Crystal & Symmetry & Case & lab value & Method & Remark & Result \\
\hline
ZrSn3Se8 & R-3m & - & - & rev-vdW-DF2 & doubtful: it includes the strain energy of another functional's geometry & ΔEf -0.55 eV atom⁻¹ \\
Nb2TiNi & P4mm & - & - & WC & - & average DOS within approximately ±0.2 eV of the Fermi level 0.963 states/eV per atom \\
NbRhCo4 & F-43m & - & - & r²SCAN+rVV10 & - & magnetic moment 1.19 μB per atom \\
Pt6Mg2C & Fm-3m, #225 & - & - & SCAN+rVV10 & - & ΔEf -0.51 eV atom⁻¹ \\
ZnPd7 & Fm-3m, #225 & - & - & MS0 & - & ΔEf -0.17 eV atom⁻¹ \\
ordered GeS0.25Te0.75 & C2/m, #12 & - & - & DFT (PBEsol) & - & ΔEf -0.11 eV atom⁻¹ \\
N & C2/c, #15 & +1% [001] uniaxial strain & unstrained N2 (solid): density = 1.026 g/cm³ (solid nitrogen, cryogenic) & rev-vdW-DF2 & - & cell parameter along the c axis 7.055 Å; density ρ 1.097 g/cm3; average distance from each atom to its closest neighbor 1.108 Å; minimum first-shell distance around N 1.108 Å; longest N bond length in the first coordination shell 1.108 Å; mean strain normal to the load axis -0.315 % \\
Bi2O2Te & Fmmm, #69 & - & - & r2SCAN meta-GGA & - & stiffness matrix element C44 23.20 GPa; highest phonon frequency at q = 0 for the cell used in the calculation 440.3 cm-1; νH 0.309; polycrystalline longitudinal elastic wave velocity vl 3.666 km/s; transverse wave speed cT in a polycrystalline solid 1.929 km/s; Debye temperature from elastic constants 235.0 K \\
Ba2ZrGeO6 & P4/mmm & - & - & DFT (PBEsol) & - & ΔEf -2.86 eV atom⁻¹ \\
B3GaP4 & P3m1 & - & - & DFT-LDA & - & lowest zone-center optical phonon frequency (negative if imaginary) 93.42 cm-1 \\
TiLuNO2 & I2_12_12_1, #24 & - & - & r²SCAN+D3(BJ)-ATM & - & average high-frequency dielectric constant 7.132; directionally averaged long-wavelength refractive index 2.671 \\
BiTeF & P3m1, #156 & +1.6% strain along [11-20], no Poisson relaxation & - & HSE06+D3 & - & elastic strain energy 1.287 meV atom⁻¹; tension-positive uniaxial stress 1.339 GPa \\